First-principles data

| Formula | Space group | System | Functional | Remark | Result |
|---|---|---|---|---|---|
| orthorhombic MoPt$_{2}$ | Immm, No. 71 | -2% uniaxial strain along [010] | PET-OMAD-S (machine-learned potential) | - | lowest Γ-point phonon frequency excluding acoustic modes (imaginary reported as negative) 112.3 cm-1 |
| tetragonal Sr$_{2}$Ca$_{2}$Ru$_{4}$SiGe$_{3}$ | I4mm, No. 107 | - | PBEsol | - | formation energy from the elements -0.55 eV per atom |
| orthorhombic IrSbTe | Pmn2$_{1}$, No. 31 | - | HISS | doubtful | calculated band gap 0.86 eV |
| Sr2PtAuN | P4/mmm | - | PET-OMat-S (machine-learned potential) | without LO-TO splitting | highest optical phonon frequency at Γ 754 cm-1 |
| tetragonal Cu$_{2}$GaBS$_{4}$ | I$\bar{4}$, No. 82 | +4.5% uniaxial strain along [100], other dimensions held | PET-OMAD-S+D3(BJ) (machine-learned potential) | - | lowest Γ-point phonon frequency excluding acoustic modes (imaginary reported as negative) 81.78 cm-1 |
| Ba2NiCu | R3m | - | r2SCAN | - | 300 K lattice-scattering resistivity in the basal plane 47.48 μΩ·cm; phonon resistivity ρ$_{ph}$ parallel to c at room temperature 49.66 μΩ·cm; electron-phonon coupling constant λ 0.457; electron MFP at room temperature 4.409 nm |
| trigonal B$_{6}$PAs$_{3}$Sb$_{2}$ | P3m1, No. 156 | - | PBEsol | - | hole eff. mass (directional harmonic avg.) 0.321 m₀; modulus of rigidity (Hill average) 113.9 GPa; polycrystalline Young's modulus (Hill) 264.0 GPa; second-order elastic constant C$_{11}$ 294.7 GPa; second-order elastic constant C$_{12}$ 54.16 GPa |
| Sr2Ge4Te5S | C2/m | - | r2SCAN | doubtful | m$_{e}$* 0.13 m₀ |
| Na2LiRhCl6 | R3 | +1.6% uniaxial strain along [0001] | r2SCAN | - | total energy per atom referenced to zero strain 0.376 meV per atom; uniaxial stress σ (positive in tension) 0.320 GPa |
| monoclinic Sn$_{3}$Si$_{2}$Ge | Cm, No. 8 | - | SCAN | - | calculated band gap 0.37 eV |
| tetragonal CoIn$_{2}$Cu | P4/mmm, No. 123 | - | PBEsol+SOC | not the ground state | electronic density of states near the Fermi level (within about 0.2 eV) 0.442 states/eV per atom; largest atomic spin magnetic moment 0.755 μ_B; maximum magnitude of the site-projected orbital moment 0.065 μ_B |
| PbS2 | R-3m | on the lattice of SnS2 | r²SCAN+D3(BJ) | - | calculated band gap 0.56 eV |